Compound & Symmetry & Case & Functional & Remark & Result \\
\hline
Al₅As₅InSb & #156 & - & r2SCAN & - & formation enthalpy -0.5 eV atom⁻¹ \\
C11b niobium disilicide & - & +2.25% [100]/[001] shear strain & vdW-DF-cx & - & D(E) averaged from about 0.2 eV below to about 0.2 eV above EF 0.319 states/eV per atom; mean Fermi velocity ⟨vF⟩ 6.716 10⁵ m/s; energy relative to the unstrained structure 4.188 meV per atom; shear stress τ 4.105 GPa \\
Pd6NiGa & P4/mmm & - & PBEsol & - & D(E) averaged from about 0.2 eV below to about 0.2 eV above EF 1.446 states/eV per atom \\
Ca₂CdTe₃ & #71 & - & PBEsol & without LO-TO splitting & highest optical phonon frequency at Γ 183 1/cm \\
OsO4 & I-42m & - & ωB97X & - & calculated lowest direct bandgap 9.739 eV \\
AgCuMgS₄Si & #82 & - & PET-OMAD-S+D3(BJ) (machine-learned potential) & without LO-TO splitting & highest optical phonon frequency at Γ 507 1/cm \\
Ni₃S & #12 & +3.6% [010]/[100] shear strain & PBEsol & - & D(E) averaged from about 0.2 eV below to about 0.2 eV above EF 0.948 states/eV per atom; energy relative to the unstrained structure 3.193 meV per atom; shear stress τ 2.464 GPa \\
NiRuSi & #129 & - & AM05+SOC & - & D(E) averaged from about 0.2 eV below to about 0.2 eV above EF 1.126 states/eV per atom; largest single-site spin moment (m_max) 0.572 Bohr magnetons; largest magnitude of the atomic orbital moment μL 0.036 Bohr magnetons \\
SSe₃SnZr & - & isolated sheet, +2% in-plane uniaxial strain perpendicular to the shortest lattice vector & r2SCAN & - & a-axis length 3.756 Å; lattice parameter b 6.840 Å; mean distance to the closest neighbouring atom 2.577 Å; z_max − z_min of the atomic positions 3.138 Å; shortest center-to-vertex distance in the Sn coordination polyhedron 2.592 Å; longest Sn–neighbour distance in the first coordination sphere 3.258 Å \\
Mg₂O₆ScW & #146 & ordered, space group R3, 25% unlike pairs & SOGGA & - & calculated band gap 0.0 eV \\
GeIn₂O₆Zn & #123 & - & LDA & - & D(E) averaged from about 0.2 eV below to about 0.2 eV above EF 0.193 states/eV per atom \\
Ga₂S₂Te & #71 & - & TM & - & volume per atom 22 Å³ per atom \\
C₄H₉NO₂S & #2 & - & r²SCAN+D3(BJ) & doubtful: the cell isn't fully relaxed & calculated band gap 4.7 eV \\
CoCuIrZn & #216 & - & PET-OMat-S (machine-learned potential) & - & formation enthalpy 0.0 eV atom⁻¹ \\
ordered Ba₀.₅Sr₀.₅MgSi & #99 & [100] axis strained uniaxially by -3.6% & r2SCAN & - & D(E) averaged from about 0.2 eV below to about 0.2 eV above EF 0.067 states/eV per atom; energy relative to the unstrained structure 9.291 meV per atom; stress along the uniaxial loading direction (positive for tension) -3.075 GPa \\
BaCeMn₂O₆ & #123 & - & r2SCAN & - & D(E) averaged from about 0.2 eV below to about 0.2 eV above EF 0.539 states/eV per atom; spin polarization ratio near the Fermi energy 100 %; largest single-site spin moment (m_max) 3.099 Bohr magnetons \\
Cu₂SbSn & #38 & - & mBEEF & doubtful & D(E) averaged from about 0.4 eV below to about 0.4 eV above EF 0.410 states/eV per atom \\
Ca₂O₆RhZn & #12 & at 10 GPa & HSE06 & - & largest single-site spin moment (m_max) 1.585 Bohr magnetons \\
LiS₃Ta & #62 & +3% (010) biaxial strain, out-of-plane dimension fixed & r2SCAN & - & calculated band gap 1.2 eV \\
AlAuSe₄Si & #82 & - & PBEsol & - & calculated band gap 1.3 eV \\
Al₄CdP₄Te & #160 & constrained to the CdAl₄P₄Se lattice & r2SCAN & - & calculated lowest direct bandgap 1.398 eV \\
Cu₄P₅U₂ & #139 & - & PBEsol+D3(BJ) & - & D(E) averaged from about 0.4 eV below to about 0.4 eV above EF 0.882 states/eV per atom; spin polarization ratio near the Fermi energy 43.73 %; largest single-site spin moment (m_max) 1.008 Bohr magnetons \\
Au₃PSSe₃ & #8 & - & PBEsol & without LO-TO splitting & highest optical phonon frequency at Γ 479 1/cm \\
Ag₂HfS₂Se & #12 & [010] axis strained uniaxially by -1% & r2SCAN & - & electron band mass 2.21 mₑ \\